First-principles data

r2SCAN run on NaGeSb(10-10) (#186), 3.5 Å thin film finished: EA = 4.1 eV